First-principles data

Task: estimate the evGW0@r2SCAN result for Ag4Ge2S4TeSe (Cm).
Answer: computed direct band gap 1.394 eV